Simulation summary

[r2SCAN+D3(BJ)] TaPt₂S₂Se₄ (Cm): mean spacing of the layers = 5.705 Å
[r2SCAN+D3(BJ)] ordered WSe₀.₅Te₁.₅ (Pm): mean spacing of the layers = 7.069 Å
[r2SCAN+D3(BJ)] HfTaS2Se2 (P2/m): mean spacing of the layers = 6.096 Å
[r2SCAN+D3(BJ)] Hf₂Sn₃S₉Se (Cm): mean spacing of the layers = 5.983 Å
[HSE06+D3] Bi₃SbS₂Te₄ (Pm): mean spacing of the layers = 10.19 Å
[r2SCAN+D3(BJ)] HfSeTe (Pm): mean spacing of the layers = 6.604 Å
[HSE06+D3] SbS2 (C2/m): mean spacing of the layers = 5.184 Å
[r2SCAN+rVV10] PbCdSn₂S₄ (Pm): mean spacing of the layers = 11.29 Å
[HSE06+D3] TeO3 (C2/m): mean spacing of the layers = 4.859 Å
[r2SCAN+D3(BJ)] ZrPtSe₂Te₂ (Cm): mean spacing of the layers = 6.277 Å
[r2SCAN+D3(BJ)] HfSn₄S₉Se (Cm): mean spacing of the layers = 5.991 Å
[r2SCAN+D3(BJ)] GaAlSe₃ (C2/m): mean spacing of the layers = 10.37 Å
[r2SCAN+D3(BJ)] TaMo2Se6 (Cm): mean spacing of the layers = 6.373 Å
[HSE06+D3] TiSn₄Se₁₀ (C2/m): mean spacing of the layers = 6.307 Å
[r2SCAN+D3(BJ)] WMo2S3Te3 (Cm): mean spacing of the layers = 6.573 Å
[r2SCAN+D3(BJ)] HfTaSe₂Te₂ (P2/m): mean spacing of the layers = 6.603 Å
[r2SCAN+D3(BJ)] VOF3 (P21/c): mean spacing of the layers = 5.529 Å
[HSE06+D3] LiCdI₃ (C2/m): mean spacing of the layers = 11.97 Å
[HSE06+D3] Hf2SnSSe5 (Cm): mean spacing of the layers = 6.371 Å
[HSE06+D3] CdSn2I6 (C2/m): mean spacing of the layers = 7.191 Å
[HSE06+D3] SnPt₃S₈ (P2/m): mean spacing of the layers = 5.524 Å
[rVV10] Sb₂SSeI₂ (Pm): mean spacing of the layers = 6.446 Å
[r2SCAN+rVV10] CrPS₃Te (C2/m): mean spacing of the layers = 6.240 Å
[r2SCAN+D3(BJ)] W2STe3 (Pm): mean spacing of the layers = 7.088 Å
[r2SCAN+rVV10] MnTe2S6 (C2/m): mean spacing of the layers = 5.809 Å
[rVV10] Hf₃Zr₂S₆Te₄ (Cm): mean spacing of the layers = 6.407 Å
[r2SCAN+rVV10] SnPtSe₄ (C2/m): mean spacing of the layers = 5.926 Å
[r2SCAN+D3(BJ)] HfTiVSe6 (Cm): mean spacing of the layers = 6.095 Å
[r2SCAN+D3(BJ)] BiSF (P3m1), two-dimensional crystal, 2-layer slab (remark: doubtful): mean spacing of the layers = 4.820 Å
[HSE06+D3] Hf₅S₅Se₃Te₂ (Cm): mean spacing of the layers = 6.332 Å
[r2SCAN+D3(BJ)] Ta₂ReS₅Se (Cm): mean spacing of the layers = 6.170 Å
[r2SCAN+rVV10] CoTeI (P2₁/m): mean spacing of the layers = 6.285 Å